Simulation summary

trigonal CsLiPuCl6 (No. 163) by r2SCAN+rVV10 → E_f -2.20 eV per atom
hexagonal SrAlSi (No. 194) by DFT-r2SCAN → E_f -0.46 eV per atom
tetragonal Ba5MgAu2 (No. 140) by DFT-r2SCAN → E_f -0.43 eV per atom
tetragonal YPtZnAl2 (No. 107) by DFT-r2SCAN → E_f -0.84 eV per atom
orthorhombic Cs2CrTiS4 (No. 70) by r2SCAN+rVV10 → E_f -1.42 eV per atom
monoclinic Na3TmBi2Se6 (No. 12) by r2SCAN+rVV10 → E_f -1.23 eV per atom
monoclinic CaAlTaO5 (No. 14) by DFT-r2SCAN → E_f -3.32 eV per atom
monoclinic RbNa2HfCl8 (No. 10) by r2SCAN+rVV10 → E_f -1.99 eV per atom
FeIr2 (Cmcm) by DFT-r2SCAN → E_f -0.09 eV per atom
rhombohedral Rb2NaMnI6 (No. 166) by r2SCAN+U+rVV10 → E_f -1.15 eV per atom
orthorhombic La2Pt3Zn5 (No. 72) by DFT-r2SCAN → E_f -0.77 eV per atom
trigonal Na3OsO5 (No. 152) by DFT-r2SCAN → E_f -1.55 eV per atom
rhombohedral Ag3Zn2Al6 (No. 166) by DFT-r2SCAN → E_f 0.01 eV per atom
hexagonal La2Ni7Ga12 (No. 174) by DFT-r2SCAN → E_f -0.48 eV per atom
monoclinic NaTlAs2O6 (No. 15) by DFT-r2SCAN → E_f -1.38 eV per atom
monoclinic Cs3Ce2ScTe6 (No. 12) by r2SCAN+rVV10 → E_f -1.60 eV per atom
Mg2Co5B4 (Fmmm) by DFT-r2SCAN → E_f -0.19 eV per atom
orthorhombic PbCdCoO4 (No. 74) by r2SCAN+U → E_f -1.23 eV per atom
tetragonal Au5InSi (No. 123) by DFT-r2SCAN → E_f -0.07 eV per atom
tetragonal BiCrTiO6 (No. 102) by r2SCAN+U → E_f -2.14 eV per atom
tetragonal BaCd2Ge2 (No. 139) by DFT-r2SCAN → E_f -0.42 eV per atom
monoclinic Na3AgCl6 (No. 14) by r2SCAN+rVV10 → E_f -1.42 eV per atom
CrGeON (Pmc21) by DFT-r2SCAN → E_f -0.64 eV per atom
tetragonal YAg8Zn4 (No. 139) by DFT-r2SCAN → E_f -0.15 eV per atom